[BEEF-vdW] SrReN3 (strontium rhenium nitride) (Cc, No. 9): density = 5.10 g/cm³